Computed values

* Hf2NiSi3 (space group Fmmm, no. 69), Ge on the Si site (GeSi) (site 1 of 2), 1 in 18: r2SCAN mean density of states in a window of roughly ±0.4 eV centred on EF 0.242 states/eV per atom
* (100) YCoGe2 surface (space group Cmcm, no. 63), 8.2 Å film: r2SCAN+rVV10 mean density of states in a window of roughly ±0.2 eV centred on EF 0.735 states/eV per atom
* Nb2V2C3 (space group R3m, no. 160), Ta on the Nb site (Ta_Nb) (6-fold site), 1 in 8: PBEsol ΔE_sub -0.13 eV
* Nb4Ru5Zn (space group P4/mmm, no. 123), neutral missing Zn atom (VZn), 40-atom cell, from the pure elements: PBEsol defect formation energy 1.99 eV
* LaIr2Al3 (space group P6/mmm, no. 191), Y on the La site (YLa), 1 in 6: HSE06 mean density of states in a window of roughly ±0.4 eV centred on EF 0.347 states/eV per atom
* (001) anticotunnite lithium oxide surface, 5.8 Å film: PBEsol surface energy per unit area 0.60 J m⁻²
* (11-20) La3Pd2Ag surface (space group R-3c, no. 167), 7.7 Å film: vdW-DF2 (remark: doubtful: the cells may differ in a second way, such as a distortion that only some of them made, so their differences needn't come from the stated change) electron work function 3.32 eV
* (110) Ti4AuIn3 surface (space group P4/mmm, no. 123), 10.4 Å film: LDA (remark: doubtful: it includes the strain energy of another functional's geometry) surface energy per unit area 1.71 J m⁻²